Simulation summary

r²SCAN+rVV10 gives Ac2TeSe (10-17) (R-3m) a workfunction of 3.0 eV.